First-principles data

According to SevenNet-0+D3(BJ) (machine-learned potential), SrRhO6I (P312) (remark: without LO-TO splitting) has a highest Γ-point phonon frequency of 612 cm^-1. According to DFT (PBEsol), rhombohedral TaCrW₂C₃ (R3m) (at 6 GPa) has a theoretical band gap of 0.00 eV. According to DFT (r2SCAN), orthorhombic Ag₂AuCu₅ (Amm2) (at 10 GPa) has a longest Cu–X distance (X = first-shell neighbor) of 2.706 Å and a volumetric strain of -5.786 %. According to MVS, orthorhombic IrCo₂NiSi₄ (Pmmm) has a theoretical band gap of 0.00 eV. According to PET-MAD-S 1.6+D3(BJ) (machine-learned potential), rhombohedral InGa₂Al₃Sb₆ (R3) (remark: without LO-TO splitting) has a highest Γ-point phonon frequency of 320 cm^-1. At the DFT (PBEsol) level, tetragonal HfTiZr₄In₄ (P4/m) shows a speed of sound (shear waves, polycrystal) of 2.711 km/s and a Θ_D (elastic) of 321.3 K. At the MACE-MPA-0 (machine-learned potential) level, trigonal silver gallium selenide (AgGaSe₂) (P3m1) shows a ΔE_f of -0.30 eV atom⁻¹. In experiments on AgGaSe2 (I-42d), the formation enthalpy is -239.4 kJ/mol (298 K, EMF). According to LDA+U, tetragonal MnBiO₄ (I4₁/amd) (spins 90° spiral) has a net spin moment of 0.00 μB per atom. According to DFT (r2SCAN), orthorhombic CoNiCu₃ (Imm2) (+1.8% shear strain between [001] and [010]) has an electronic density of states near the Fermi level (within about 0.2 eV) of 0.522 states/eV per atom, a spin polarisation near the Fermi level of -31.99 %, a max. atomic spin moment m_s of 1.963 μB, a strain energy E_s of 1.192 meV atom⁻¹ and a τ of 1.869 GPa. According to DFT (r2SCAN), tetragonal Ta₈Re (I4/mmm) has a mass per unit volume of 17.10 g/cc, an avg. NN distance r_NN of 2.805 Å, an a of 9.876 Å, a unit-cell edge length c of 3.254 Å and a ⟨d_NN⟩ (Re site, 8-fold coordination) of 2.790 Å. According to DFT (LDA), monoclinic NaP₃O₈ (C2/m) has a ΔE_f of -2.35 eV atom⁻¹. At the HSE06+D3 level, monoclinic ZrTiSe₂S₂ (P2/m) (+1.5% biaxial strain in the (100) plane, other dimensions held) shows a theoretical band gap of 0.94 eV.